First-principles data

We ran HSE12s+SOC on Ti3Cu2 [I4/mmm] (on the lattice of Zr3Cu2) and found that its calculated band gap Eg is 0.00 eV.

When orthorhombic BaF2 is calculated with HSE06, the calculated band gap Eg is 9.15 eV. In the lab, BaF2 (Fm-3m) shows a band gap of 10.5 eV.

When FeMn2Pt2Ni4 [Immm] is calculated with HSE06 (remark: not the ground state; doubtful: it relaxed to a cell whose proportions differ from the given one's by over 8%), the calculated band gap Eg is 0.00 eV.

When Sn3GeSi10 [R3m] is calculated with HSE06, the calculated band gap Eg is 0.56 eV.